{"formula": "B2 PdSc", "case": "r²SCAN geometry", "xc": "LAK", "product ρλ of resistivity and mean free path (constant mean free path) [×10⁻¹⁶ Ω m²]": 7.83}
{"formula": "InGaZnO4", "sg": "P2/m", "case": "Tc on Ga's site, with its cations ordered, net spin 3 μB at charge +1 and 4 μB at charge 0", "xc": "r2SCAN meta-GGA", "remark": "one charge would lose its carrier to a band; such barriers missed their lab check, and real ones can be far lower", "classical capture barrier from the configuration-coordinate curves (electron capture at charge +1) [eV]": 0.36, "classical capture barrier from the configuration-coordinate curves (hole capture at charge 0) [eV]": 0.13}
{"formula": "1,3-cyclohexadiene on the Ru(0001) surface", "case": "chd: 1,3-cyclohexadiene", "xc": "rev-vdW-DF2", "remark": "this method missed its lab check on binding energies", "harmonic free energy of adsorption at 10 Pa (200 °C) [eV]": -1.16, "harmonic free energy of adsorption at 10 Pa (300 °C) [eV]": -0.88, "harmonic free energy of adsorption at 10 Pa (400 °C) [eV]": -0.60}
{"formula": "surface reaction CHCHCHCHC_ads → CHCHCHC_ads + CH_ads over Rh(111)", "xc": "r²SCAN+rVV10//rev-vdW-DF2", "remark": "not checked against measurements; the slab's lower magnetic state isn't used", "reaction energy (each species adsorbed separately) [eV]": -0.03}
{"formula": "surface dissociation step Ti(NH)Cl₃* + * → TiNCl₃* + H* on N/Ti-terminated TiN(100)", "xc": "r²SCAN+rVV10//rev-vdW-DF2", "remark": "this method puts whole depositions too far uphill", "reaction energy (each species adsorbed separately) [eV]": 0.87}
{"formula": "A-type lanthana", "case": "substitutional aluminum on the lanthanum site, μ_tot(q = +1) = 1 μB, μ_tot(q = 0) = 0 μB", "xc": "r2SCAN meta-GGA", "remark": "such energies were too low in their lab check", "vertical emission energy if radiative (electron capture at charge +1) [eV]": 3.24}
{"formula": "the reaction SiHCl3* → SiHCl2* + Cl* on Si-terminated hexagonal MoSi2(10-11)", "xc": "optB88-vdW//rev-vdW-DF2", "remark": "the same calculation in rev-vdW-DF2 missed its lab check; the saddle is mainly another motion than the bond's breaking; further bonds break past the saddle", "activation barrier from the adsorbed reactant [eV]": 0.44, "energy of the transition state relative to the gas-phase reactant [eV]": -0.09}
{"formula": "cuprite (copper(I) oxide)", "case": "hydrogen interstitial neighboring substitutional nitrogen on the oxygen site, charge 0, atom: O with 4 Cu at 1.83 to 1.87 Å, 3.3 Å from the defect", "xc": "r²SCAN ΔSCF", "remark": "such values missed their lab check", "core-level O 1s binding-energy shift (relative to the perfect crystal) [eV]": -0.13, "initial-state part of the O 1s shift (relative to the perfect crystal) [eV]": -0.10, "final-state (screening) part of the O 1s shift (relative to the perfect crystal) [eV]": -0.03}
{"formula": "a free-standing (101) film of 16 cation layers cut from polar orthorhombic (Pca21) ZrO2", "case": "polar axis c, bare, faces named by its polarization as cut", "xc": "r²SCAN+rVV10", "remark": "not checked against measurements; the film left that phase as it relaxed, and what it became depends on the search", "mean cation Bader charge in cation layer 13 (counted from the polarization's positive face) [e]": 2.68, "mean cation Bader charge in cation layer 14 (counted from the polarization's positive face) [e]": 2.68, "mean cation Bader charge in cation layer 15 (counted from the polarization's positive face) [e]": 2.65, "mean cation Bader charge in cation layer 16 (counted from the polarization's positive face) [e]": 2.60}
{"formula": "silicon at a Σ19 [11̄0](116) symmetrical tilt grain boundary in body-centered cubic molybdenum", "case": "substituted for Mo, areal solute concentration 3.27 atoms/nm²", "xc": "LAK + Landauer transport", "remark": "the same calculation in r2SCAN missed its lab check on pure metals' clean boundaries; may not be converged; the boundary changed form in its last relaxation", "specific resistance added to the clean boundary's [fΩ m²]": 0.141, "specific resistance [fΩ m²]": 1.04, "mean electron reflection probability [%]": 55.4, "Landauer conductance per area [×10¹⁵ S/m²]": 0.5338}
{"formula": "atomic S on the Al-terminated θ-CuAl2(001) surface", "case": "lowest-energy site at a coverage of 1.4 S/nm²", "xc": "rev-vdW-DF2", "height of S above the clean surface's top atoms [Å]": 1.64, "distance from S to the nearest Al [Å]": 2.31, "Bader charge of S [e]": -1.51}
{"formula": "dissociation of an isolated SiHFI₂ molecule into SiFI₂ and H⁻ upon capture of a free electron", "xc": "CCSD(T)//ωB97X-D3(BJ)", "remark": "not checked against measurements", "thermochemical threshold energy at 0 K [eV]": 3.03}
{"formula": "an isolated pair of neutral In and Hg atoms", "case": "lowest electronic state found", "xc": "scalar-relativistic r²SCAN", "highest occupied orbital energy (0.9 Å apart) [eV]": -6.19, "highest occupied orbital energy (1 Å apart) [eV]": -6.41, "highest occupied orbital energy (1.1 Å apart) [eV]": -5.55, "highest occupied orbital energy (1.2 Å apart) [eV]": -4.54, "highest occupied orbital energy (1.3 Å apart) [eV]": -5.37, "highest occupied orbital energy (1.4 Å apart) [eV]": -4.97}
{"formula": "pristine RuAl(110)", "case": "C atom (bonded to H and 2 C, and to Ru of the surface) of intact adsorbed hexafluoroacetylacetone (enol), adsorption density 1.00 nm⁻²", "xc": "r²SCAN on r²SCAN+rVV10 geometries", "Bader charge of C (ground state) [e]": -0.13, "Bader charge of C (with the core hole, counting its charge) [e]": -1.15, "adsorbate's gain of Bader electrons with the core hole (which overstates the charge transfer)": 0.82}
{"formula": "distorted, bare (100) slab of cubic TaN", "case": "surface Ta atom (bonded to 5 N, and to C of the adsorbate; 0.7 Å below the adsorbate-free surface's top heavy atom) beside intact adsorbed SiMe3(NHSiMe3), adsorption density 0.65 nm⁻²", "xc": "r²SCAN+rVV10", "remark": "the thin slab distorts; the surface is metastable, as it has a lower form; at best metastable, as a reacted form is lower", "shortest bond length Ta-N [Å]": 2.16, "longest bond length Ta-N [Å]": 2.29, "bond length Ta-C (to the adsorbate) [Å]": 2.75}
{"formula": "excess Ir atom in non-crystalline W₃₆Si₁₄N₅₀", "case": "relaxed from the largest voids, site-averaged", "xc": "PBEsol on r²SCAN geometries", "remark": "not checked against measurements; a learned potential made the glass; the glass settled further at some sites", "solution energy (against bulk Ir) [eV]": 0.47}
{"formula": "single Ni atom adsorbed on suspended single-layer black phosphorus", "xc": "HSE06 hybrid DFT", "remark": "such sites, shapes and spins missed their lab check", "height of the Ni atom above the sheet's outer atomic plane (charge 0) [Å]": 0.98, "Bader charge of the Ni atom (charge 0) [e]": 0.08, "net spin moment (charge -1) [μB]": 1, "distance from the Ni atom to its nearest neighbour, P (charge -1) [Å]": 2.20, "height of the Ni atom above the sheet's outer atomic plane (charge -1) [Å]": 0.37, "Bader charge of the Ni atom (charge -1) [e]": 0.28}
{"formula": "isolated neutral Al–V atom pair", "case": "lowest-energy electronic solution found", "xc": "scalar-relativistic r²SCAN", "highest occupied orbital energy (1.6 Å apart) [eV]": -3.50, "highest occupied orbital energy (1.8 Å apart) [eV]": -3.75, "highest occupied orbital energy (2 Å apart) [eV]": -3.54, "highest occupied orbital energy (2.2 Å apart) [eV]": -3.44}
{"formula": "amorphous InGaZnO_x (In/Ga/Zn molar ratio 3/1/1)", "case": "Zn atom (bonded to 4 O; 3.83 Å from the defect) at interstitial H (charge +1; as a hydroxyl; nearest metals In at 2.6 Å, In at 2.6 Å, In at 3.0 Å, Ga at 3.2 Å and In at 3.8 Å)", "xc": "r2SCAN meta-GGA", "remark": "not checked against measurements; a learned potential made the glass; without the cell's charged background, about 0.2 eV higher per unit of positive charge; with the core hole its sign may differ", "initial-state Zn 1s binding-energy shift (relative to its element's mean in the defect-free film) [eV]": -0.30, "initial-state Zn 1s binding-energy shift (relative to the same atom without the defect) [eV]": 0.14}
{"formula": "SiClI2 adsorbed on Si-terminated IrSi(011) (axes b < a < c)", "xc": "rev-vdW-DF2", "remark": "some starts fell apart, so it may be short-lived", "net Bader charge on the adsorbate [e]": 0.21, "work function change on adsorption (one adsorbate per 1.57 nm²) [eV]": -0.22, "highest harmonic wavenumber of the adsorbate [cm-1]": 522}
{"formula": "RhAl", "sg": "Pm-3m", "case": "neutral Al vacancy, removed Al referred to the pure element", "xc": "r²SCAN+rVV10 on rescaled r²SCAN geometries", "remark": "not checked against measurements", "formation energy [eV]": 2.14}
{"formula": "gaseous MoCp2Cl2", "case": "10 Pa in 100 Pa of N2", "xc": "unimolecular rate theory on ωB97M(2)//PBE0-D3(BJ)", "remark": "the same calculation in ωB97M-V missed its lab check on main-group rates; the fastest channel needs a change of spin, so may be far slower; far from the other functionals", "log10 of an upper bound on the total one-step unimolecular decomposition rate in s⁻¹ (100 °C)": -20.5, "log10 of an upper bound on the total one-step unimolecular decomposition rate in s⁻¹ (200 °C)": -11.5, "log10 of an upper bound on the total one-step unimolecular decomposition rate in s⁻¹ (300 °C)": -5.7, "log10 of an upper bound on the total one-step unimolecular decomposition rate in s⁻¹ (400 °C)": -1.6, "temperature at which an upper bound on the total one-step unimolecular decomposition rate reaches 0.01 s⁻¹ [°C]": 390}
{"formula": "the reaction AlH(Me-amd)* → Al(Me-amd)* + H* on Al/Ir-terminated IrAl(110)", "case": "Me-amd: N,N'-dimethylacetamidinate", "xc": "r²SCAN+rVV10//rev-vdW-DF2", "remark": "the same calculation in rev-vdW-DF2 missed its lab check; a bond is so stretched that an adsorbate may be little more than its pieces", "activation barrier from the adsorbed reactant [eV]": 0.22}
{"formula": "gaseous PEt3", "case": "name: triethylphosphine", "xc": "ωB97M-V//ωB97X-D3(BJ)", "P 3p share of the orbital emptied by vertical ionization [%]": 65, "P 3s share of the orbital emptied by vertical ionization [%]": 12, "H 1s share of the orbital emptied by vertical ionization [%]": 11, "C 2p share of the orbital emptied by vertical ionization [%]": 10, "root-mean-square radius of the orbital emptied by vertical ionization [Å]": 1.7}